DFT results

CsHf2PTe2 in P-3m1, #164; r2SCAN+rVV10; shear modulus: 34 GPa; Young's modulus: 87 GPa
SrTa2O6 (strontium metatantalate) in P-31m, #162; r²SCAN; energy of formation: -3.3 eV per atom